DFT-r2SCAN run on Hf6Rh4Au3Sn7 (R3) finished: net magnetization = 0.00 μ_B/atom
DFT-HSE06 run on BeCr3O6 (Pmn2_1) finished: formation energy per atom = -2.32 eV/atom
DFT-PBE run on CsH3IF3 (R3) finished: formation energy per atom = -1.58 eV/atom
DFT-r2SCAN run on Cr2RhIr (P6_3/mmc) finished: highest magnetic moment on any atom = 2.86 μ_B, saturation magnetization = 0.00 T, magnitude of the spin polarisation P at the Fermi energy = 0.0 %, energy gain of the FM state over the most stable alternative spin configuration = -411 meV per magnetic atom
DFT-r2SCAN run on YMnCo4 (F-43m) finished: highest magnetic moment on any atom = 3.95 μ_B, saturation magnetization = 1.40 T, magnitude of the spin polarisation P at the Fermi energy = 77 %, energy gain of the FM state over the most stable alternative spin configuration = 99.2 meV per magnetic atom
DFT-r2SCAN run on Gd2NiGe2 (C2/m) finished: density ρ = 8.53 g/cm³, ΔE vs. competing phases = -10 meV per atom, cohesive energy = 4.94 eV/atom, DOS at the Fermi level = 0.49 per eV per atom
PBE+MBD run on PHF4 (Cmcm), scheme: MBD, parts: molecules finished: PBE+MBD volume per atom = 13.82 Å^3/atom, lattice energy E_latt at the PBE+MBD level = 32.7 kJ mol⁻¹
DFT-r2SCAN run on NaCuTiS3 (Cmcm) finished: calculated energy band gap = 0.00 eV